DFT results

BEEF-vdW on rescaled rev-vdW-DF2 geometries predicts that Rh in place of one Si atom 1.5 Å below the Si-terminated IrSi(011) surface (axes b < a < c) (remark: the same calculation in rev-vdW-DF2 missed its lab check on pure metals; a whole plane shifted sideways, so it may depend on the slab's size; reference state: a whole plane shifted sideways, so it may depend on the slab's size) has an E$_{seg}$ (vs. equivalent site 4.5 Å deep, negative when this site is preferred) of -0.50 eV. RPBE//rev-vdW-DF2 gives the reaction Ru(dmpd)2* + O* → Ru(CH3C(CH2)CHC(CH2)CH2)(dmpd)* + OH* on Ru(10-15) precovered with 5.9 O per nm² (1.69 nm² cell, dmpd: 2,4-dimethylpentadienyl) (remark: the layer rearranges into a higher form than its reference, and a lower one may exist; the search may have missed a lower arrangement of the layer) an activation energy relative to the separately adsorbed reactants of 1.12 eV. DFT-r2SCAN gives interstitially incorporated Ni in amorphous GeSe (charge +1, mean over cells) (remark: a learned potential made the glass) a Ni Bader charge, transition-state configuration of migration of 0.32 e, a total spin magnetic moment at the top of the migration barrier of 1 μB, a distance between Ni and the closest neighboring atom in the activated state of migration of 2.27 Å and a strain energy of the glass at the transition state of migration of 0.83 eV. r2SCAN+rVV10 with HSE06 band edges gives Cu on Mo's site in 2H-MoTe2 (P63/mmc) (remark: a charge may not be stable; such peaks were too low in GaN; this method missed its lab check on levels) a vertical emission energy for radiative hole capture by the -1 state of 0.69 eV.